Formula; System; Method; Remark; Result
amorphous Al₂O₃ surface at a coverage of 7.2 OH per nm²; "C atom (bonded to H and 2 C; C-C 1.38 to 1.43 Å; one of 4 alike) of adsorbed MgCp2 (with a ligand detached from its metal), adsorbate coverage of 0.90 per nm²"; r²SCAN+rVV10; "one small patch, and a learned potential made the glass; the surface is metastable, as it has a lower form; partly dissociated, with a bond stretched by over 18%; a bond of the surface opens"; "r(C-H) 1.08 Å; vertical position with respect to the top non-H surface atom prior to adsorption 1.8 Å"
bare, distorted (100) surface of cubic TaN; C atom (bonded to 3 H and S) of intact adsorbed MeSH, adsorbate coverage of 0.65 per nm²; r²SCAN+rVV10; "the thin slab distorts; the surface is metastable, as it has a lower form"; "r(C-H) 1.09 Å; r(C-S) 1.81 Å; vertical position with respect to the top non-H surface atom prior to adsorption 2.6 Å"
bare (101̄0) face of GaN; "C atom (in C6H16NSi; bonded to 3 H and C; C-C 1.53 Å) of reacted SiH3(NiPr2) (split into C6H16NSi (on Ga and N) and H (on Ga)), adsorbate coverage of 1.01 per nm²"; r²SCAN+rVV10; other products may be lower; "r(C-H) 1.09 Å; vertical position with respect to the top non-H surface atom prior to adsorption 2.7 Å"
clean β-Si₃N₄(0001) surface; "C atom (bonded to 2 H, C and Ga; one of 2 alike) of intact adsorbed GaEt3, adsorbate coverage of 0.67 per nm²"; r²SCAN+rVV10; "the surface is metastable, as it has a lower form; partly dissociated, with a bond stretched by over 18%; at best metastable, as a reacted form is lower"; "r(C-H) 1.09 Å; length of the C–C bond 1.52 Å; r(C-Ga) 1.95 Å; vertical position with respect to the top non-H surface atom prior to adsorption 2.3 Å"
bare m-HfO₂(001) surface; "C atom (bonded to H, 2 C and Ru; one of 8 alike) of intact adsorbed RuCp2, adsorbate coverage of 0.95 per nm²"; r²SCAN+rVV10; "the surface is metastable, as it has a lower form; a bond of the surface opens"; "r(C-H) 1.08 Å; length of the C–C bond 1.43 Å; r(C-Ru) 2.17 Å; vertical position with respect to the top non-H surface atom prior to adsorption 5.6 Å"
bare (110) face of RuAl; "C atom (bonded to H, 2 C and Mg; one of 2 alike) of intact adsorbed MgCp2, adsorbate coverage of 1.00 per nm²"; r²SCAN+rVV10; "partly dissociated, with a bond stretched by over 18%; at best metastable, as a reacted form is lower"; "r(C-H) 1.09 Å; length of the C–C bond 1.42 Å; r(C-Mg) 2.40 Å; vertical position with respect to the top non-H surface atom prior to adsorption 3.6 Å"
Ru(0001) (clean surface); C atom (bonded to 2 H, N and C) of intact adsorbed (3-aminopropyl)triethoxysilane, adsorbate coverage of 0.63 per nm²; r²SCAN+rVV10; -; "r(C-H) 1.10 Å; r(C-N) 1.48 Å; length of the C–C bond 1.52 Å; vertical position with respect to the top non-H surface atom prior to adsorption 3.3 Å"
Ir(111) (clean surface); "C atom (bonded to H and 2 C, and to Ir of the surface; C-C 1.48 to 1.51 Å, C-surface Ir 2.10 Å; one of 3 alike) of intact adsorbed RuCp2, adsorbate coverage of 0.98 per nm²"; r²SCAN+rVV10; "partly dissociated, with a bond stretched by over 18%; at best metastable, as a reacted form is lower"; "r(C-H) 1.09 Å; vertical position with respect to the top non-H surface atom prior to adsorption 2.1 Å"
bare (110) face of InAs; "C atom (in C6H14N; bonded to 3 H and C; one of 4 alike) of the adsorbed product of the step SiH3(NiPr2) → SiH3* + NiPr2*, adsorbate coverage of 0.64 per nm²"; r²SCAN+rVV10; the product may have lower forms; "r(C-H) 1.09 Å; length of the C–C bond 1.53 Å; vertical position with respect to the top non-H surface atom prior to adsorption 3.0 Å"
Rh(111) (clean surface); "C atom (in CH3Al; bonded to 3 H and Al) of the adsorbed product of the step AlMe2* → AlMe* + Me* (earlier: AlMe3 monomer dissociates at its bond to Me), adsorbate coverage of 1.01 per nm²"; r²SCAN+rVV10; the product may have lower forms; "r(C-H) 1.09 Å; r(C-Al) 1.95 Å; vertical position with respect to the top non-H surface atom prior to adsorption 3.9 Å"
hydroxylated anatase TiO₂(001) surface (4.7 terminal OH/nm²); C atom (bonded to H, O and C, and to O of the surface) of intact adsorbed butanal, adsorbate coverage of 0.78 per nm²; r²SCAN+rVV10; "the real surface's full reconstruction is left out; at best metastable, as a reacted form is lower; a bond of the surface opens"; "r(C-H) 1.10 Å; r(C-O) 1.38 Å; length of the C–C bond 1.51 Å; C–O bond length to the surface 1.46 Å; vertical position with respect to the top non-H surface atom prior to adsorption 0.6 Å"
α-cristobalite SiO2(101) with 2.4 OSiMe3 and 2.4 OH per nm²; "surface C atom (bonded to 3 H, and to Si of the adsorbate; 1.0 Å below the adsorbate-free surface's top heavy atom) beside reacted SiH2 (turned into CH5Si (with CH3 from the slab, on Si)), coverage 0.61 per nm²"; r²SCAN+rVV10; "one of several forms of this termination; other products may be lower"; "r(C-H) 1.09 Å; interatomic distance of the C-Si bond (substrate to adsorbate) 1.88 Å"
hydroxylated hexagonal La2O3(0001), with 10.0 OH per nm²; "C atom (in CHO2; bonded to H and 2 O) of reacted HCOOH (split into CHO2 (on La) and H (on O)), coverage 0.83 per nm²"; r²SCAN+rVV10; "one of several forms of this termination; the surface is metastable, as it has a lower form; other products may be lower"; "r(C-H) 1.11 Å; shortest C-O bond distance 1.24 Å; longest C–O bond length 1.28 Å; vertical position with respect to the top non-H surface atom prior to adsorption 1.8 Å"
bare Mo(110); "C atom (bonded to 2 H, N and C; one of 2 alike) of intact adsorbed HNEt2, coverage 0.89 per nm²"; r²SCAN+rVV10; -; "r(C-H) 1.10 Å; r(C-N) 1.49 Å; length of the C–C bond 1.51 Å; vertical position with respect to the top non-H surface atom prior to adsorption 3.2 Å"
bare wurtzite ZnO(10-10); "C atom (in CH3; bonded to 3 H, and to Zn of the surface) of the adsorbed product of the step AlMe2(OiPr) → AlMe(OiPr)* + Me*, coverage 0.75 per nm²"; r²SCAN+rVV10; the product may have lower forms; "r(C-H) 1.09 Å; C–Zn bond length to the surface 1.96 Å; vertical position with respect to the top non-H surface atom prior to adsorption 2.1 Å"
unpassivated Si(111) surface in the 2×2 adatom–rest-atom structure; "C atom (in CH3AlCl; bonded to 3 H and Al) of reacted AlMe2Cl (split into CH3AlCl (on Si) and CH3 (on Si)), adsorbate coverage of 0.65 per nm²"; r²SCAN+rVV10; "the real surface's full reconstruction is left out; other products may be lower"; "r(C-H) 1.09 Å; r(C-Al) 1.95 Å; vertical position with respect to the top non-H surface atom prior to adsorption 2.6 Å"